Crystal	Space group	System	Theory	Remark	Result
RuAl$_2$	Fddd	(100)-plane biaxial strain: +1%, cell clamped out of plane	HSEsol	-	calculated smallest direct gap 1.726 eV; energy relative to the unstrained cell 3.790 meV/atom; mean in-plane stress, positive in tension 4.687 GPa
LaRuGe	P63/mmc	-	PBEsol+DMFT	-	largest lasting moment of a d shell in the paramagnet 0.084 μB; largest instantaneous moment of a d shell 1.503 μB; mass enhancement of the quasiparticles 1.091
NaGeSb	P6$_3$mc	(0001)-plane biaxial strain: +2%, cell clamped out of plane	DFT (PBEsol)	without LO-TO splitting	top optical phonon 209 cm-1
copper trifluoride	R$\bar{3}$c	biaxial ε$_∥$ = +1.2%, (10$\bar{1}$0) plane	WC	doubtful: the pseudopotential, basis or grid may have caused an error; without LO-TO splitting	top optical phonon 540 cm-1